DFT results

| Crystal | Symmetry | Case | Theory | Nuclear quadrupole coupling constant C_Q of ⁷³Ge [MHz] | Voronoi atomic spin population ρ [electrons] |
|---|---|---|---|---|---|
| rutile GeO2 | P42/mnm | As on Ge's site next to N on O's site, charge +1, spin 1/2, about Cs symmetry, nucleus: Ge with 5 O at 1.86 to 1.88 Å and 1 N at 1.97 Å, 1.97 Å from the atom with the most spin | r2SCAN on HSE06 geometries | -10.6 | -0.009 |